## melt-quenched amorphous InGaZnO4 (quench rate 3 K/ps), In atom (with a share of the trapped electrons; neighbours O at 2.14, 2.19, 2.26 and 2.43 Å; nearest metal Ga at 2.67 Å; 2.54 Å from the defect) at interstitial H (charge -1; as a hydroxyl; nearest metals Ga at 2.4 Å, In at 2.5 Å, Zn at 2.6 Å, In at 2.6 Å and Ga at 3.5 Å)
HSE06 on r²SCAN geometries results
remark: such values missed their lab check, which had only other elements; a learned potential made the glass; metals trap two of the electrons, and in HSE06 such forms are almost never as stable as charge +1; includes a lasting rearrangement of the glass
¹¹⁵In NQCC (C_Q): -373 MHz
asymmetry η_Q of the quadrupole coupling tensor: 0.52